r2SCAN+rVV10 shifted to the HSE06 gap predicts that AlS (P63/mmc, No. 194) has a zero-frequency electronic refractive index of 2.36, a high-frequency dielectric constant ε∞ of 5.57, an index of refraction n for 589 nm light of 2.51, a zero-frequency electronic birefringence Δn(0) of 0.137, a double refraction for 589 nm light of 0.194 and a photon energy hν at the 1 per micron onset of direct absorption of 3.18 eV. r2SCAN shifted to the HSE06 gap gives CaLaPuN3 (P21/m) a zero-frequency electronic refractive index of 2.94, a high-frequency dielectric constant ε∞ of 8.62, an index of refraction n for 589 nm light of 3.60, a zero-frequency electronic birefringence Δn(0) of 0.093, a double refraction for 589 nm light of 1.293 and a photon energy hν at the 1 per micron onset of direct absorption of 1.32 eV. r2SCAN shifted to the HSE06 gap gives FrLi3S2 (C2/m) a zero-frequency electronic refractive index of 1.95, a high-frequency dielectric constant ε∞ of 3.81, an index of refraction n for 589 nm light of 2.02, a zero-frequency electronic birefringence Δn(0) of 0.031, a double refraction for 589 nm light of 0.041 and an Abbe's number of 20. r2SCAN shifted to the HSE06 gap gives NaErSi2O6 (C2/c, No. 15) a zero-frequency electronic refractive index of 1.64, a high-frequency dielectric constant ε∞ of 2.69, an index of refraction n for 589 nm light of 1.65, a zero-frequency electronic birefringence Δn(0) of 0.017, a double refraction for 589 nm light of 0.018 and an Abbe's number of 70. r2SCAN+rVV10 shifted to the HSE06 gap predicts that InCmCl6 (C2, No. 5) has a zero-frequency electronic refractive index of 1.80, a high-frequency dielectric constant ε∞ of 3.24, an index of refraction n for 589 nm light of 1.83, a zero-frequency electronic birefringence Δn(0) of 0.036, a double refraction for 589 nm light of 0.040 and an Abbe's number of 34. r2SCAN shifted to the HSE06 gap gives SrSO4 (I41/a) a zero-frequency electronic refractive index of 1.66, a high-frequency dielectric constant ε∞ of 2.74, an index of refraction n for 589 nm light of 1.67, a zero-frequency electronic birefringence Δn(0) of 0.010, a double refraction for 589 nm light of 0.010 and an Abbe's number of 83. As measured, SrSO4 (celestine) has a refractive index of 1.624 (at 589 nm, orthorhombic). As measured, SrSO4 (celestine, Pnma) has a size of the birefringence of 0.009 (at 589 nm, gamma minus alpha). r2SCAN+rVV10 shifted to the HSE06 gap gives Te (P63mc, No. 186) a zero-frequency electronic refractive index of 6.53, a high-frequency dielectric constant ε∞ of 42.7, an index of refraction n for 589 nm light of 4.24, a zero-frequency electronic birefringence Δn(0) of 0.112, a double refraction for 589 nm light of 0.962 and a photon energy hν at the 1 per micron onset of direct absorption of 0.61 eV. Measurements on Te (P3121) find a size of the birefringence of 1.45 (single crystal). Measurements on Te (phase not stated) find an electronic permittivity of 23 (single crystal, in the basal plane, wavelength 7-20 um). Measurements on Te (trigonal, P3121) find a refractive index of 4.8 (polycrystal, extrapolated to infinite wavelength). r2SCAN+U shifted to the HSE06 gap predicts that Zn2NiTeO6 (C2/c, No. 15) has a zero-frequency electronic refractive index of 2.02, a high-frequency dielectric constant ε∞ of 4.06, an index of refraction n for 589 nm light of 2.07, a zero-frequency electronic birefringence Δn(0) of 0.040, a double refraction for 589 nm light of 0.036 and a photon energy hν at the 1 per micron onset of direct absorption of 3.14 eV.